We ran PET-OMat-S (machine-learned potential) on a neutral vacant Mo site (next to 6 S) in trigonal ordered MoS1.5Se0.5 (P-3m1, trigonal) (36-site supercell, all Δμ = 0 relative to the elemental phases) (remark: doubtful: it includes the strain energy of another functional's geometry) and found that its formation energy E_f is 5.99 eV. We ran PBEsol on a (100) film of MoPt (about 9 Å thick ({0001} on the underlying hexagonal axes), with Ti for the outermost Mo) and found that its DOS within ~0.2 eV of EF is 1.203 states/eV per atom. When the (100) surface of tetragonal LaRhSi3 (I4mm, tetragonal) (4.2 Å thick layer) is calculated with rev-vdW-DF2 (remark: doubtful: it includes the strain energy of another functional's geometry), the surface formation energy is 1.40 J m-2. When a neutral Cd-on-Hg antisite in CdHgSe2 (R3m) (28-atom cell, from the pure elements) is calculated with WC (remark: doubtful: it includes the strain energy of another functional's geometry), the formation energy E_f is -0.54 eV. We ran PBEsol on the (110) surface of cubic BeFeNiSi (F-43m, cubic) (3.8 Å thick layer) (remark: doubtful) and found that its surface formation energy is 2.55 J m-2. We ran LDA on the (001) surface of TiO2-B (6.3 Å thick layer) and found that its conduction band minimum below the vacuum level is 4.48 eV. In experiments on TiO2 (phase not stated), the electron affinity is 4.1 eV. When the (110) surface of orthorhombic Al3PN2 (Cmc2_1, orthorhombic) (10.1 Å thick layer) is calculated with HSE06, the calculated band gap Eg is 3.15 eV. When the (11-20) surface of trigonal In2GaAs3 (P3m1, trigonal) (6.3 Å thick layer) is calculated with PBEsol, the valence band maximum below the vacuum level is 4.97 eV.